Simulation summary

formula & space group & system & method & result & experiment \\
\hline
In2AlNAs2 & P3m1, no. 156 & - & r2SCAN & unit cell dimension a 3.945 Å; cell parameter along the c axis 9.798 Å; density ρ 5.288 g/cm^3; mean nearest-neighbour distance 2.326 Å & - \\
ZrTiTa2Si2 & P4mm & - & r2SCAN & unit cell dimension a 3.786 Å; cell parameter along the c axis 7.275 Å; density ρ 8.872 g/cm^3; mean nearest-neighbour distance 2.699 Å & - \\
Al2SnSe & I-42d, no. 122 & (110)-plane biaxial strain: +3% & r2SCAN & unit cell dimension a 6.013 Å; cell parameter along the c axis 12.45 Å; density ρ 3.716 g/cm^3; mean nearest-neighbour distance 2.598 Å; shortest center-to-vertex distance in the Se coordination polyhedron 2.583 Å; maximum first-shell Se–neighbour separation r_max 2.640 Å & - \\
CdSn3O4 & Amm2, no. 38 & (001)-plane biaxial strain: +1% & r2SCAN+D3(BJ) & unit cell dimension a 3.907 Å; unit cell dimension b 7.545 Å; cell parameter along the c axis 9.271 Å; density ρ 6.473 g/cm^3; mean nearest-neighbour distance 2.173 Å; shortest center-to-vertex distance in the Cd coordination polyhedron 2.240 Å & - \\
MgZnO2 & R-3m, no. 166 & - & r2SCAN & unit cell dimension a 2.996 Å; cell parameter along the c axis 29.35 Å; density ρ 5.312 g/cm^3; mean nearest-neighbour distance 2.110 Å; shortest center-to-vertex distance in the Mg coordination polyhedron 2.094 Å; maximum first-shell Mg–neighbour separation r_max 2.110 Å & - \\
SrCa2Te3 & P-3m1, no. 164 & - & HSE06 & unit cell dimension a 4.584 Å; cell parameter along the c axis 11.24 Å; density ρ 4.471 g/cm^3; mean nearest-neighbour distance 3.223 Å; mean interatomic distance between tellurium and its 6 nearest neighbouring atoms 3.243 Å & - \\
MgHg3S2Te2 & R3m, no. 160 & - & r2SCAN & unit cell dimension a 4.401 Å; cell parameter along the c axis 43.14 Å; density ρ 6.508 g/cm^3; mean nearest-neighbour distance 2.644 Å & - \\
Pt2Pd3 & I4/mmm, no. 139 & (110)-plane biaxial strain: +1.5% & r2SCAN & unit cell dimension a 2.759 Å; cell parameter along the c axis 19.89 Å; density ρ 15.57 g/cm^3; mean nearest-neighbour distance 2.758 Å; shortest center-to-vertex distance in the Pd coordination polyhedron 2.757 Å; maximum first-shell Pd–neighbour separation r_max 2.815 Å & - \\
RaAs2O6 & P-31m, no. 162 & - & r2SCAN & unit cell dimension a 4.911 Å; cell parameter along the c axis 6.053 Å; density ρ 6.197 g/cm^3; mean nearest-neighbour distance 1.945 Å & - \\
ScAlN2 & R3m, no. 160 & (0001)-plane biaxial strain: +1% & r2SCAN & unit cell dimension a 3.291 Å; cell parameter along the c axis 16.16 Å; density ρ 3.284 g/cm^3; mean nearest-neighbour distance 1.954 Å; shortest center-to-vertex distance in the N coordination polyhedron 1.888 Å; maximum first-shell N–neighbour separation r_max 2.141 Å & - \\
BeTe & Cmc21 & - & r2SCAN & unit cell dimension a 3.991 Å; unit cell dimension b 6.907 Å; cell parameter along the c axis 6.590 Å; density ρ 4.995 g/cm^3; mean nearest-neighbour distance 2.449 Å; mean interatomic distance between beryllium and its 4 nearest neighbouring atoms 2.452 Å & BeTe (zincblende, F-43m): density = 5.09 g/cm³ (calculated (X-ray) density) \\
MgIr2Sn2 & P-3m1, no. 164 & (11-20)-plane biaxial strain: -0.75% & r2SCAN & unit cell dimension a 4.453 Å; cell parameter along the c axis 5.392 Å; density ρ 11.50 g/cm^3; mean nearest-neighbour distance 2.671 Å; shortest center-to-vertex distance in the Sn coordination polyhedron 2.657 Å; maximum first-shell Sn–neighbour separation r_max 2.735 Å & - \\